DFT results

1. triclinic Zn7S5Te2 [P1, no. 1], As substituting for S (As_S) (site 3 of 5), substituted fraction x = 1/10: PET-OMAD-S+D3(BJ) (machine-learned potential) ΔE_sub 2.3 eV